Calculated properties

DD-PBE0 on HSE06 geometries predicts that a La–S defect pair (LaHf–SO) in monoclinic HfO2 [P21/c] (charge 0, spin 1/2, on the O site with 3 Hf at a mean 2.08 Å, about C1 symmetry, nucleus: Hf with 6 O at 2.04 to 2.24 Å and 1 S at 2.45 Å, 2.45 Å from the atom with the most spin) (remark: this charge is never the stable one; the isotropic part lacks core polarization) has an isotropic ¹⁷⁷Hf hyperfine coupling a of 5.79 MHz and an axial ¹⁷⁷Hf hyperfine coupling b (A∥ = a + 2b) of 2.66 MHz.